LAK predicts that YNiPdAl3 (space group P6_3/mmc, #194) (remark: doubtful: it includes the strain energy of another functional's geometry) has a formation energy of -0.71 eV/atom. r2SCAN+rVV10 predicts that Cr3Fe3Sn2 (space group Amm2, #38) (remark: doubtful: it includes the strain energy of another functional's geometry) has a formation energy of 0.29 eV/atom. PBE+D3(BJ) predicts that ordered ScTeCl0.5I0.5 (space group P3m1, #156) has a formation energy of -1.47 eV/atom. PBEsol gives Fe5CoPtNi (space group P4/mmm, #123) a formation energy of -0.02 eV/atom. PBE predicts that Ge2SSe (space group R-3m) has a formation energy of -0.20 eV/atom. PBEsol predicts that PbSrSn2O6 (space group P4/mmm, #123) (remark: doubtful: it includes the strain energy of another functional's geometry) has a formation energy of -1.85 eV/atom. PBE predicts that Ti2NbCN2 (space group Amm2, #38) (remark: doubtful: it includes the strain energy of another functional's geometry) has a formation energy of -1.31 eV/atom. vdW-DF gives CaTi4O8 (space group R-3m) (remark: doubtful: it includes the strain energy of another functional's geometry) a formation energy of -3.16 eV/atom. LDA gives Cs2ScInI6 (space group Fm-3m, #225) (remark: doubtful: it includes the strain energy of another functional's geometry) a formation energy of -1.60 eV/atom. r2SCAN predicts that TiMoN (space group C2, #5) (remark: doubtful: it includes the strain energy of another functional's geometry) has a formation energy of -0.93 eV/atom. MS2 gives BaAl2HfO6 (space group R32, #155) (remark: doubtful: it includes the strain energy of another functional's geometry) a formation energy of -3.05 eV/atom. PBEsol predicts that Sr2RuBiO6 (space group Fm-3m, #225) (remark: not the ground state) has a formation energy of -1.84 eV/atom. PET-OMAD-S (machine-learned potential) predicts that ordered Ga4P2.5Sb0.5Bi (space group R3m, #160) has a formation energy of -0.16 eV/atom. LDA gives Pb5C4Ge (space group R3m, #160) a formation energy of 1.28 eV/atom. LDA predicts that HfPtSi (space group F-43m, #216) has a formation energy of -1.06 eV/atom. PBEsol predicts that HfTaZr2Si4 (space group Pmmm, #47) has a formation energy of -0.51 eV/atom.